| formula | system | theory | remark | ⁷¹Ga quadrupole coupling constant (C_Q) [MHz] |
|---|---|---|---|---|
| low-density a-InGaZnO4 model with ρ = 5.24 g·cm⁻³ | Ga atom (bonded to 4 O; 3.56 Å from the defect) at an O vacancy holding one H (charge +1; as H on metal; the missing O was bonded to 2 Ga and 1 Zn; nearest metals Ga at 1.8 Å, Ga at 1.9 Å, Zn at 2.6 Å, Zn at 3.0 Å and Zn at 3.2 Å) | HSE06 on r2SCAN geometries | such values missed their lab check; a learned potential made the glass | 22.3 |
| amorphous In-Ga oxide (In:Ga = 1:2) | Ga atom (bonded to 4 O; 2.10 Å from the defect) at an O vacancy (charge +2; the missing O was bonded to 4 Ga; nearest metals Ga at 2.1 Å, Ga at 2.1 Å, Ga at 2.1 Å, Ga at 2.2 Å and Ga at 3.3 Å) | HSE06 on r2SCAN geometries | such values missed their lab check; a learned potential made the glass; the sign means little, as η is near 1 | 39.2 |